Computed values

Q: What does PBEsol+SOC give for Ti4VN4 (I4/m)?
A: The theoretical bandgap energy is 0.00 eV.

Task: estimate the PBEsol result for a 2D form of tin(II) selenide (SnSe) (+1.5% in-plane biaxial strain).
Answer: theoretical bandgap energy 0.80 eV

Q: What does rev-vdW-DF2 give for orthorhombic Zr4N4AtI3 (Fmm2, orthorhombic)?
A: The theoretical bandgap energy is 1.06 eV.

Q: What does r2SCAN give for tetragonal Al9NiRu2Mo4 (P4mm, tetragonal)?
A: The theoretical bandgap energy is 0.00 eV.

Q: What does HSE06 give for rhombohedral AlZnLiBa (R3m, rhombohedral) (in the BaCuZnAl lattice)?
A: The theoretical bandgap energy is 0.00 eV.

Task: estimate the LDA result for rhombohedral Ir4B (R-3m, rhombohedral) (in the Pt4B lattice).
Answer: theoretical bandgap energy 0.00 eV

Task: estimate the HSE06 result for tetragonal CrMo2NbN2 (P4mm, tetragonal) (biaxially strained by +1% in the (001) plane) (remark: doubtful).
Answer: theoretical bandgap energy 0.00 eV

Q: What does GW (G₀W₀@r²SCAN) give for rhombohedral Si7Ge2Sn5 (R3m, rhombohedral) (under an applied pressure of 2 GPa)?
A: The theoretical bandgap energy is 0.60 eV.

Task: estimate the SCAN result for AlS (I4/mmm).
Answer: theoretical bandgap energy 0.85 eV

Q: What does PBEsol give for tetragonal Sn2PtNiSr (P4/nmm, tetragonal)?
A: The theoretical bandgap energy is 0.00 eV.

Task: estimate the PBEsol result for monoclinic VNb2TaO10 (Cm, monoclinic) (under an applied pressure of 8 GPa).
Answer: theoretical bandgap energy 1.42 eV

Task: estimate the r²SCAN0 result for AgNaIn2Te4 (I-4) (on the lattice of AgCuIn2Te4).
Answer: theoretical bandgap energy 2.67 eV